1. bare GaN(10-10), reaction TiCl4 → TiCl3* + Cl* (dissociative adsorption), 0.99 nm² cell: r2SCAN+rVV10 (remark: other bonds change too; the saddle covers only a later part of the step; charges from the smooth valence density) Bader partial charge q of the Ga reaction center in the transition state 1.62 e, Bader partial charge q of the N reaction center in the transition state -1.54 e, Bader partial charge q of the Ti reaction center in the transition state 2.05 e, Bader partial charge q of the Cl reaction center in the transition state -0.61 e